1. monoclinic Sc₄Zn (C2/m, #12), (403̄) face: DFT (PBEsol) specific surface energy 1.3 J/m2